First-principles data

H6 Ni1 Rb3 in Fm-3m / MACE-MPA-0 (machine-learned potential) / longitudinal sound speed in the polycrystalline material: 2.660 km s⁻¹ / polycrystalline shear wave velocity: 1.392 km s⁻¹ / Debye temperature ΘD from the average sound velocity: 181.5 K
W3Pt in Pm-3n, on the lattice of V3Pt / GGA-PBEsol / longitudinal sound speed in the polycrystalline material: 5.945 km s⁻¹ / polycrystalline shear wave velocity: 2.779 km s⁻¹ / Debye temperature ΘD from the average sound velocity: 391.8 K
Al1 Mo3 in Fm-3m / EAM (force field) / longitudinal sound speed in the polycrystalline material: 5.818 km s⁻¹ / polycrystalline shear wave velocity: 3.057 km s⁻¹ / Debye temperature ΘD from the average sound velocity: 401.8 K
F6 Ti1 Zn1 in Fm-3m / PET-MAD-S 1.6 (machine-learned potential) / longitudinal sound speed in the polycrystalline material: 6.505 km s⁻¹ / polycrystalline shear wave velocity: 3.325 km s⁻¹ / Debye temperature ΘD from the average sound velocity: 454.1 K
Cd1 Pd7 in Fm-3m / GGA-PBEsol / longitudinal sound speed in the polycrystalline material: 4.647 km s⁻¹ / polycrystalline shear wave velocity: 2.108 km s⁻¹ / Debye temperature ΘD from the average sound velocity: 287.1 K
Pb6 Se8 Si1 in F-43m / MACE-MPA-0 (machine-learned potential) / longitudinal sound speed in the polycrystalline material: 1.990 km s⁻¹ / polycrystalline shear wave velocity: 1.133 km s⁻¹ / Debye temperature ΘD from the average sound velocity: 109.6 K
Bi1 O1 Sc3 in Pm-3m, constrained to the Sc3InO lattice / MACE-MPA-0 (machine-learned potential) / longitudinal sound speed in the polycrystalline material: 4.938 km s⁻¹ / polycrystalline shear wave velocity: 2.379 km s⁻¹ / Debye temperature ΘD from the average sound velocity: 304.0 K
delta-WN / GGA-PBEsol / longitudinal sound speed in the polycrystalline material: 6.339 km s⁻¹ / polycrystalline shear wave velocity: 3.373 km s⁻¹ / Debye temperature ΘD from the average sound velocity: 519.9 K
Ba4 Pt1 in Pm-3m / MACE-MPA-0 (machine-learned potential) / longitudinal sound speed in the polycrystalline material: 2.549 km s⁻¹ / polycrystalline shear wave velocity: 1.395 km s⁻¹ / Debye temperature ΘD from the average sound velocity: 123.2 K
Cd1 Hg2 La1 in Fm-3m / r²SCAN / longitudinal sound speed in the polycrystalline material: 2.832 km s⁻¹ / polycrystalline shear wave velocity: 1.267 km s⁻¹ / Debye temperature ΘD from the average sound velocity: 145.1 K
Mn2CoSi in F-43m / PET-OMat-S (machine-learned potential) (remark: doubtful: the cell is unstable against strain in DFT) / longitudinal sound speed in the polycrystalline material: 7.051 km s⁻¹ / polycrystalline shear wave velocity: 3.960 km s⁻¹ / Debye temperature ΘD from the average sound velocity: 587.3 K
Bi4 Cd3 Cu4 Pb1 in P-43m / PET-OMAD-S (machine-learned potential) / longitudinal sound speed in the polycrystalline material: 2.939 km s⁻¹ / polycrystalline shear wave velocity: 1.279 km s⁻¹ / Debye temperature ΘD from the average sound velocity: 151.7 K
LiVOsSn in F-43m / GGA-PBEsol / longitudinal sound speed in the polycrystalline material: 4.968 km s⁻¹ / polycrystalline shear wave velocity: 2.442 km s⁻¹ / Debye temperature ΘD from the average sound velocity: 334.2 K
Sc4P3Bi in Pm-3m / SOGGA11 / longitudinal sound speed in the polycrystalline material: 5.744 km s⁻¹ / polycrystalline shear wave velocity: 3.327 km s⁻¹ / Debye temperature ΘD from the average sound velocity: 395.6 K
sphalerite-type CdTe / CHGNet 0.3.0 (machine-learned potential) / longitudinal sound speed in the polycrystalline material: 2.355 km s⁻¹ / polycrystalline shear wave velocity: 0.654 km s⁻¹ / Debye temperature ΘD from the average sound velocity: 66.95 K [experimental value: longitudinal speed of sound 3.4 km/s (zincblende, 300 K), transverse speed of sound 1.7 km/s (zincblende, 300 K), Debye temperature 160 K (cubic)]
Rh3 W1 in Pm-3m / r²SCAN / longitudinal sound speed in the polycrystalline material: 6.082 km s⁻¹ / polycrystalline shear wave velocity: 3.414 km s⁻¹ / Debye temperature ΘD from the average sound velocity: 468.4 K
Al1 In1 O3 in Pm-3m / GGA-PBEsol / longitudinal sound speed in the polycrystalline material: 7.048 km s⁻¹ / polycrystalline shear wave velocity: 3.759 km s⁻¹ / Debye temperature ΘD from the average sound velocity: 581.4 K
MgCdGe in F-43m / PET-OMAD-S (machine-learned potential) / longitudinal sound speed in the polycrystalline material: 4.015 km s⁻¹ / polycrystalline shear wave velocity: 2.114 km s⁻¹ / Debye temperature ΘD from the average sound velocity: 252.5 K
Cu7 Fe1 in Fm-3m / MACE-MPA-0 (machine-learned potential) / longitudinal sound speed in the polycrystalline material: 4.744 km s⁻¹ / polycrystalline shear wave velocity: 2.298 km s⁻¹ / Debye temperature ΘD from the average sound velocity: 334.7 K
Mg1 Ni4 Ti1 in F-43m / EAM (force field) / longitudinal sound speed in the polycrystalline material: 5.668 km s⁻¹ / polycrystalline shear wave velocity: 2.933 km s⁻¹ / Debye temperature ΘD from the average sound velocity: 406.7 K
Fe2 Hf3 Ni1 in I4/mmm, 67% unlike-species pairs, I4/mmm ordering / GGA-PBEsol / longitudinal sound speed in the polycrystalline material: 4.541 km s⁻¹ / polycrystalline shear wave velocity: 2.248 km s⁻¹ / Debye temperature ΘD from the average sound velocity: 304.1 K
Rh7 W1 in Fm-3m / PET-OMat-S (machine-learned potential) / longitudinal sound speed in the polycrystalline material: 5.802 km s⁻¹ / polycrystalline shear wave velocity: 3.254 km s⁻¹ / Debye temperature ΘD from the average sound velocity: 445.0 K
Co5 Ni1 Se8 in F-43m / MACE-MPA-0 (machine-learned potential) / longitudinal sound speed in the polycrystalline material: 4.717 km s⁻¹ / polycrystalline shear wave velocity: 2.377 km s⁻¹ / Debye temperature ΘD from the average sound velocity: 305.8 K
O6 Rb2 Ru1 Sc1 in Fm-3m, constrained to the K2ScRuO6 lattice / MACE-MPA-0 (machine-learned potential) / longitudinal sound speed in the polycrystalline material: 6.886 km s⁻¹ / polycrystalline shear wave velocity: 3.796 km s⁻¹ / Debye temperature ΘD from the average sound velocity: 534.1 K